Within ωB97M-V//ωB97X-D3(BJ), the gas-phase dissociative electron attachment e⁻ + MoCpH → MoH⁻ + Cp (remark: not checked against measurements; a ground state's spin is unsure) is found to have a thermodynamic threshold (T = 0 K) of 2.60 eV.
the gas-phase dissociative ionization e⁻ + Hf(SH)3 → Hf(SH)2 + SH⁺ + 2 e⁻ was studied in ωB97M-V//ωB97X-D3(BJ) (remark: not checked against measurements), where its thermodynamic threshold (T = 0 K) equals 14.18 eV.
the gas-phase dissociative electron attachment e⁻ + TiCp(OMe)2 → TiCp(OMe) + OCH3⁻ was studied in PBE0-D3(BJ)//ωB97X-D3(BJ) (remark: not checked against measurements), where its thermodynamic threshold (T = 0 K) equals 2.87 eV.
Within CCSD(T)//ωB97X-D3(BJ), the gas-phase ion-pair formation e⁻ + Ge(O)Me → GeO⁻ + CH3⁺ + e⁻ (remark: not checked against measurements) is found to have a thermodynamic threshold (T = 0 K) of 10.07 eV.
Within B2GP-PLYP-D3(BJ)//ωB97X-D3(BJ), the gas-phase electron-impact dissociative ionization MnI + e⁻ → I⁺ + Mn + 2e⁻ (remark: not checked against measurements; includes a large, rough spin-orbit shift) is found to have a thermodynamic threshold (T = 0 K) of 12.45 eV.
Within r2SCAN-D4//ωB97X-D3(BJ), dissociative electron attachment to gas-phase FeCl₂ yielding Cl⁻ and FeCl (remark: not checked against measurements; a ground state's spin is unsure) is found to have a thermodynamic threshold (T = 0 K) of 1.17 eV.
the gas-phase DEA reaction NiCl₂(PH₃) + e⁻ → NiCl(PH₃)⁻ + Cl was studied in B2GP-PLYP-D3(BJ)//ωB97X-D3(BJ) (remark: not checked against measurements; the double hybrid and the other functionals disagree), where its thermodynamic threshold (T = 0 K) equals -0.36 eV.
Within B2GP-PLYP-D3(BJ)//ωB97X-D3(BJ), Cl⁺ fragment ion production via e⁻ + CuCl(NH₃) → Cu(NH₃) + Cl⁺ + 2e⁻ in the gas phase (remark: not checked against measurements) is found to have a thermodynamic threshold (T = 0 K) of 17.87 eV.
Within ωB97M-V//ωB97X-D3(BJ), the gas-phase dissociative ionization e⁻ + Zn(OMe) → Zn⁺ + OCH3 + 2 e⁻ (remark: not checked against measurements) is found to have a thermodynamic threshold (T = 0 K) of 10.50 eV.
the gas-phase dissociative electron attachment e⁻ + TiCpCl3 → TiCl3 + Cp⁻ was studied in PBE0-D3(BJ)//ωB97X-D3(BJ) (remark: not checked against measurements), where its thermodynamic threshold (T = 0 K) equals 1.36 eV.
the gas-phase electron-impact dissociative ionization e + TeOF₃ → TeF₃⁺ + O + 2e was studied in PBE0-D3(BJ)//ωB97X-D3(BJ) (remark: not checked against measurements), where its thermodynamic threshold (T = 0 K) equals 11.45 eV.
H⁺ fragment ion production via e⁻ + PH₂Cl → PHCl + H⁺ + 2e⁻ in the gas phase was studied in CCSD(T)//ωB97X-D3(BJ) (remark: not checked against measurements), where its thermodynamic threshold (T = 0 K) equals 16.86 eV.
Br⁺ fragment ion production via e⁻ + GaBr₂I → GaBrI + Br⁺ + 2e⁻ in the gas phase was studied in ωB97M-V//ωB97X-D3(BJ) (remark: not checked against measurements), where its thermodynamic threshold (T = 0 K) equals 15.07 eV.
the gas-phase dissociative electron attachment e⁻ + AlH2F → AlHF + H⁻ was studied in r2SCAN-D4//ωB97X-D3(BJ) (remark: not checked against measurements), where its thermodynamic threshold (T = 0 K) equals 2.72 eV.
Within PBE0-D3(BJ)//ωB97X-D3(BJ), the gas-phase dissociative electron attachment e⁻ + Si(NEt2) → Si⁻ + NEt2 (remark: not checked against measurements) is found to have a thermodynamic threshold (T = 0 K) of 2.37 eV.
Within ωB97M-V//ωB97X-D3(BJ), the gas-phase dissociative ionization e⁻ + EtNH2 → C2H5⁺ + NH2 + 2 e⁻ (parent molecule: ethylamine) is found to have a thermodynamic threshold (T = 0 K) of 11.59 eV.
Within B2GP-PLYP-D3(BJ)//ωB97X-D3(BJ), ion-pair production in the gas phase (e + ZrF₂Cl₂ → ZrF₂Cl⁺ + Cl⁻ + e) (remark: not checked against measurements) is found to have a thermodynamic threshold (T = 0 K) of 9.45 eV.
Within ωB97M-V//ωB97X-D3(BJ), the gas-phase dissociative ionization e⁻ + SnH3(tBu) → SnH2(tBu) + H⁺ + 2 e⁻ (remark: not checked against measurements) is found to have a thermodynamic threshold (T = 0 K) of 16.65 eV.
Within PBE0-D3(BJ)//ωB97X-D3(BJ), the gas-phase dissociative ionization e⁻ + Al(CH2SiMe3)Cl2 → Al(CH2SiMe3)Cl⁺ (rearranged) + Cl + 2 e⁻ (remark: not checked against measurements) is found to have a thermodynamic threshold (T = 0 K) of 11.25 eV.
the gas-phase electron-impact dissociative ionization e + C₂F₅I → CF₂ICF₂⁺ + F + 2e (parent molecule: pentafluoroiodoethane) was studied in PBE0-D3(BJ)//ωB97X-D3(BJ), where its thermodynamic threshold (T = 0 K) equals 13.50 eV.
the gas-phase dissociative electron attachment e⁻ + InMe3(PMe3) → InMe2(PMe3)⁻ + CH3 was studied in r2SCAN-D4//ωB97X-D3(BJ) (remark: not checked against measurements), where its thermodynamic threshold (T = 0 K) equals 1.75 eV.
the gas-phase dissociative electron attachment e⁻ + SiMe3Br → SiMe2Br + CH3⁻ was studied in r2SCAN-D4//ωB97X-D3(BJ) (remark: not checked against measurements), where its thermodynamic threshold (T = 0 K) equals 3.73 eV.
Within ωB97M-V//ωB97X-D3(BJ), Cl⁺ fragment ion production via e⁻ + ScOCl → ScO + Cl⁺ + 2e⁻ in the gas phase (remark: not checked against measurements) is found to have a thermodynamic threshold (T = 0 K) of 17.83 eV.
the gas-phase DEA reaction MnF₃ + e⁻ → MnF₂⁻ + F was studied in r2SCAN-D4//ωB97X-D3(BJ) (remark: not checked against measurements), where its thermodynamic threshold (T = 0 K) equals 2.62 eV.